amorphous InGaZnO_x (In/Ga/Zn molar ratio 2/1/2), In atom (bonded to 5 O and 1 H; to 6 O without the defect; 2.16 Å from the defect) at an O vacancy holding two H (charge 0; as two H on metals; the missing O was bonded to 2 In, 1 Ga and 1 Zn; nearest metals Zn at 1.9 Å, In at 2.2 Å, Ga at 2.3 Å, In at 2.6 Å and Zn at 3.1 Å)
functional: DFT (r2SCAN)
remark: not checked against measurements; a learned potential made the glass; includes a lasting rearrangement of the glass; with the core hole its sign may differ
In 1s XPS binding energy shift (initial-state approximation) referenced to the mean of all In sites in the defect-free film: 0.57 eV
initial-state In 1s core-level shift (CLS) from the same atom's binding energy in the pristine structure: 0.40 eV